Computed values

CaSnC4N4S4 (C2, monoclinic) | PBEsol | hole eff. mass (directional harmonic avg.) 0.820 m₀ | VRH shear modulus G 16.40 GPa | E_VRH 41.67 GPa | Hill-averaged Poisson ratio 0.271 | speed of sound (longitudinal, polycrystalline) 4.377 km/s
Na2TlPO4 (I-42m, tetragonal) | PBEsol (remark: doubtful) | hole eff. mass (directional harmonic avg.) 0.868 m₀
ScNiAs (F-43m, cubic) | LDA | hole eff. mass (directional harmonic avg.) 0.322 m₀ | VRH shear modulus G 80.51 GPa | E_VRH 202.8 GPa | C11 241.6 GPa | C12 89.97 GPa
NaAgTe (Cmme, orthorhombic) | PBEsol | hole eff. mass (directional harmonic avg.) 0.796 m₀ | VRH shear modulus G 7.02 GPa | E_VRH 18.63 GPa | Hill-averaged Poisson ratio 0.327 | speed of sound (longitudinal, polycrystalline) 2.406 km/s
KCuS (Pnma) | PBEsol (remark: doubtful) | hole eff. mass (directional harmonic avg.) 0.930 m₀
Sc2Se2Te (Immm, orthorhombic) | PBEsol | hole eff. mass (directional harmonic avg.) 0.212 m₀ | VRH shear modulus G 30.34 GPa | E_VRH 74.36 GPa | Hill-averaged Poisson ratio 0.226 | speed of sound (longitudinal, polycrystalline) 4.206 km/s
BaIn2Te3Se (C2, monoclinic) | r2SCAN | hole eff. mass (directional harmonic avg.) 0.738 m₀ | ω_max(Γ) of the simulation cell 210.3 cm⁻¹ | alloy formation enthalpy from the I422 parent compounds BaIn2Te4 and BaIn2Se4 11.33 meV per atom
CsNaIn2Br4 (P2/m, monoclinic) | EV93 | hole eff. mass (directional harmonic avg.) 1.167 m₀
Mg2CdZnSe4 (Cm, monoclinic) | r2SCAN | hole eff. mass (directional harmonic avg.) 0.548 m₀ | ω_max(Γ) of the simulation cell 298.7 cm⁻¹ | alloy formation enthalpy from the Cm parent compounds Cd3ZnSe4 and Mg3ZnSe4 2.365 meV per atom
AgAlSiTe4 (I-4, tetragonal) | r2SCAN (remark: doubtful) | hole eff. mass (directional harmonic avg.) 0.342 m₀
CaPbHf2O6 (Imm2, orthorhombic) | LDA | hole eff. mass (directional harmonic avg.) 1.616 m₀
CdGa2GeAs4 (I-42m) | LAK | hole eff. mass (directional harmonic avg.) 0.150 m₀
gold(III) phosphate (I-4, tetragonal) | LDA | hole eff. mass (directional harmonic avg.) 3.001 m₀
bismuth niobate (C2/c, monoclinic) | MS1 | hole eff. mass (directional harmonic avg.) 0.717 m₀
CsRbHOBr (Cm, monoclinic) | PBEsol (remark: doubtful) | hole eff. mass (directional harmonic avg.) 2.504 m₀
HgGa2Se2 (R-3m, rhombohedral) | r2SCAN | hole eff. mass (directional harmonic avg.) 0.397 m₀ | VRH shear modulus G 11.13 GPa | E_VRH 28.19 GPa | Hill-averaged Poisson ratio 0.266
strontium metavanadate (C2/m, monoclinic) | PBEsol (remark: doubtful) | hole eff. mass (directional harmonic avg.) 7.282 m₀
K2PdS2 (Cmc2_1, orthorhombic) | r²SCAN+D3(BJ)-ATM (remark: doubtful) | hole eff. mass (directional harmonic avg.) 1.576 m₀
Mo3WN8 (P-6m2, hexagonal) | r2SCAN | hole eff. mass (directional harmonic avg.) 0.429 m₀ | ω_max(Γ) of the simulation cell 1086 cm⁻¹ | alloy formation enthalpy from the P-6m2 parent compounds MoN2 and WN2 -1.200 meV per atom
InGaSSe2 (R3m, rhombohedral) | OFR2 | hole eff. mass (directional harmonic avg.) 0.557 m₀
MgCd2ZnSe4 (Pm, monoclinic) | optB88-vdW | hole eff. mass (directional harmonic avg.) 0.271 m₀
NaLiIn2Se4 (I-4) | r2SCAN | hole eff. mass (directional harmonic avg.) 0.575 m₀
Cd5MgS4Te2 (Pmm2) | r2SCAN | hole eff. mass (directional harmonic avg.) 0.360 m₀ | ω_max(Γ) of the simulation cell 331.0 cm⁻¹
RbKH2Cl4 (I422, tetragonal) | r²SCAN+D4 (remark: doubtful) | hole eff. mass (directional harmonic avg.) 1.493 m₀